PBEsol+DMFT at 600 K, paramagnetic gives Sr4Nb5O15 (C2/m) a mass enhancement by DMFT of 1.20, an electronic heat capacity coefficient γ by DMFT, per formula unit of 16.0 mJ/(mol K²), a largest instantaneous local moment along one axis by DMFT of 1.44 μB, a paramagnet's largest lasting local moment along one axis by DMFT of 0.10 μB and a paramagnet's gap by DMFT of 0.0 eV.
PBEsol+DMFT at 600 K, paramagnetic gives Tc3TaO12 (Im-3m) a mass enhancement by DMFT of 1.09, an electronic heat capacity coefficient γ by DMFT, per formula unit of 10.0 mJ/(mol K²), a largest instantaneous local moment along one axis by DMFT of 1.68 μB, a paramagnet's largest lasting local moment along one axis by DMFT of 0.06 μB and a paramagnet's gap by DMFT of 0.0 eV.